DFT results

When CdS₃Zn₂ (Cmc2₁) is calculated with r2SCAN meta-GGA (remark: doubtful: it includes the strain energy of another functional's geometry), the formation energy is -0.9 eV per atom.